Simulation summary

PET-OMAD-S (machine-learned potential) gives CuLa8Sn2 [P-1] a formation enthalpy of -0.5 eV per atom.
r2SCAN+rVV10 gives a (100)-oriented CoPt2W surface [I4/mmm] (5.7-Å-thick slab) an electron work function of 5.3 eV.
r2SCAN+D3(BJ) predicts that lead incorporated on the silicon sublattice in S2Si [P21/c] (on 1 of 12 sublattice sites) has an a of 6.217 Å, a b lattice parameter of 7.903 Å, a unit-cell parameter c of 5.904 Å, an average of the 4 shortest interatomic distances from the doping site of 2.497 Å and an atomic volume change ΔΩ/Ω0 of 3.006 %.
GAM predicts that the (10-10) surface of Mn2Co3Ge [P-3m1] (10.4 Å film) (remark: doubtful: it includes the strain energy of another functional's geometry) has a surface energy per unit area of 2.6 J m⁻².
r2SCAN gives cobalt incorporated on the arsenic sublattice in AsCu3Se4 [I-42m] (on 1 of 4 sublattice sites) a density of states N(E) averaged over approximately EF ± 0.4 eV of 0.468 states/eV per atom, a DOS spin polarization near EF of 2.41 %, a M_tot per cell of 1.36 Bohr magnetons and a maximum site-projected spin moment of 2.007 Bohr magnetons.
HSE06 predicts that beryllium incorporated on the aluminum sublattice (site 4 of 4) in Al4As3Ga2P3 [P3m1] (on 1 of 16 sublattice sites) has a theoretical largest gap near EF of 1.852 eV and a theoretical energy separation between the highest filled and lowest empty states of 0.000 eV.
PBEsol gives TiVPd4 [C2/m] (remark: doubtful: it relaxed to a cell whose proportions differ from the given one's by over 8%) a theoretical band-gap energy of 0.0 eV.
SevenNet-l3i5+D3(BJ) (machine-learned potential) predicts that Al3GaP2Sb2 [Cm] has a ΘD (elastic) of 315.1 K.
mBJ predicts that GeS4Se4Sn3 [P222] has a harmonic mean of the directional hole effective masses of 2.599 mₑ.
PET-OMat-S (machine-learned potential) gives the (101) surface of Ta4NbIr5 [P4/mmm] (11.3 Å film) a surface energy per unit area of 2.6 J m⁻².
HSE06 gives a neutral Ta vacancy (5-fold site) in Ta2VC2Si [I4mm] (30-atom cell) a density of states N(E) averaged over approximately EF ± 0.4 eV of 0.227 states/eV per atom.
HISS predicts that Au substituting for Mg (8-fold site) in Mg5Zn3 [P63/mcm] (1 in 20) has a density of states N(E) averaged over approximately EF ± 0.4 eV of 0.269 states/eV per atom.